DFT (LDA) gives tantalum diantimonide (#140) an energy of formation of -0.12 eV per atom.
DFT-r2SCAN predicts that AuCuIn2 intermetallic (#164) has an energy of formation of -0.16 eV per atom.
DFT (LDA) gives titanium molybdenum nitride (TiMoN) (#109) an energy of formation of -1.13 eV per atom.
revPBE gives WSiC2 (#115) (remark: doubtful: it includes the strain energy of another functional's geometry) an energy of formation of 0.28 eV per atom.
Experimentally, PdS (P42/m) has a formation enthalpy of -75 kJ/mol. DFT-r2SCAN gives palladium sulfide (#131) an energy of formation of -0.47 eV per atom.
DFT-PBE predicts that B11 ZrAg (P4/nmm) has an energy of formation of -0.13 eV per atom.
As measured, ZrSiO4 (I41/amd) has a formation enthalpy of -2031.2 kJ/mol, or -3.5087 eV/atom (α, 298 K). vdW-DF gives zircon-type ZrSiO4 an energy of formation of -3.22 eV per atom.
As measured, BP (cubic, F-43m) has a formation enthalpy of -27.6 kcal/mol (298 K). PBE+D3 gives boron phosphide (#194) an energy of formation of 0.71 eV per atom.
DFT-r2SCAN predicts that AgMo intermetallic (#129) has an energy of formation of 0.45 eV per atom.
SCAN predicts that A15 Nb3Ga (remark: doubtful: it includes the strain energy of another functional's geometry) has an energy of formation of -0.25 eV per atom.
PET-OMat-S (machine-learned potential) predicts that HfZrN2 (R3m) has an energy of formation of -1.50 eV per atom.
DFT-PBEsol predicts that Ca2PI (#166) has an energy of formation of -1.51 eV per atom.
DFT-PBEsol predicts that copper silver aluminum sulfide (CuAgAl2S4) (#82) has an energy of formation of -0.79 eV per atom.
Experiment gives Ta2C (P-3m1) a formation enthalpy of -51 kcal/mol, or -0.737 eV/atom (298 K). PET-OMat-S (machine-learned potential) predicts that alpha-tantalum hemicarbide has an energy of formation of -0.63 eV per atom.
DFT-PBEsol predicts that La4As3P (Pm-3m) has an energy of formation of -1.54 eV per atom.
DFT (LDA) gives defect chalcopyrite ZnGa2Se4 (I-4) an energy of formation of -0.61 eV per atom.
SevenNet-l3i5 (machine-learned potential) gives HfNbCN (P3m1) an energy of formation of -1.11 eV per atom.
DFT-PBEsol predicts that NaIn2 intermetallic (#194) has an energy of formation of -0.13 eV per atom.
DFT-PBEsol gives hafnium niobium carbide (HfNb3C4) (#221) an energy of formation of -0.73 eV per atom.
DFT-PBEsol predicts that B3N2P (I-4m2) has an energy of formation of -0.62 eV per atom.
DFT-PBEsol predicts that BeZn2Cu3 (P-3m1) has an energy of formation of -0.06 eV per atom.
In the lab, MgS (Fm-3m) shows a formation enthalpy of -346 kJ/mol (298.15 K). DFT-PBEsol gives rock-salt MgS (Fm-3m) an energy of formation of -1.50 eV per atom.
PET-MAD-S 1.6 (machine-learned potential) gives HfTa2CN2 (#156) an energy of formation of -1.18 eV per atom.
DFT-PBE gives indium copper antimonide (InCu2Sb) (#187) an energy of formation of -0.02 eV per atom.
PET-OMat-S (machine-learned potential) predicts that ordered In0.5Sc0.5N (#115) has an energy of formation of -0.81 eV per atom.
DFT-PBE predicts that SrAl2Ge2 (P-3m1) has an energy of formation of -0.39 eV per atom.
DFT-PBEsol predicts that AuBiIn (F-43m) has an energy of formation of -0.08 eV per atom.
MACE-MPA-0 (machine-learned potential) predicts that ordered Zr0.25Ti0.5Hf0.25N (#99) has an energy of formation of -1.74 eV per atom.
SevenNet-0 (machine-learned potential) gives ordered Hf0.25Zr0.75N (#123) an energy of formation of -1.73 eV per atom.
PET-MAD-S 1.6 (machine-learned potential) predicts that strontium copper antimonide (SrCu2Sb2) (#164) has an energy of formation of -0.35 eV per atom.
RPBE gives Hf2Au intermetallic (#139) an energy of formation of -0.44 eV per atom.
PET-OMAD-S (machine-learned potential) gives GaBP2 (#115) an energy of formation of -0.22 eV per atom.